PET-OMat-S (machine-learned potential) predicts that monoclinic TiW2VO8 (Cm) (remark: doubtful: the cell and its end members may not have kept one structure) has a ΔE_mix vs. Cm Ti3VO8 and Cm W3VO8 of -48.79 meV atom⁻¹.